Computed values

GGA-PBEsol run on tetragonal La3LuAu4O4 (space group I4mm) (remark: without LO-TO splitting) finished: highest-frequency Γ mode without LO–TO splitting = 563 1/cm
r2SCAN+SOC run on MnVCo6Al4 (space group I4/mmm) (remark: doubtful) finished: density of states within about 0.4 eV of the Fermi energy = 0.394 states/eV per atom, largest single-site spin moment (m_max) = 3.271 μ_B, magnitude of the largest atomic orbital magnetic moment = 0.029 μ_B